{"formula": "Ti₂MoAl intermetallic", "sg": "P4/mmm", "xc": "DFT-PBE", "volume [Å³/atom]": 16.2}